| formula | symmetry | method | mean distance from the Sn site to its 5 nearest neighbours [Å] |
|---|---|---|---|
| SnAs2O7 | P21/c | LDA | 2.039 |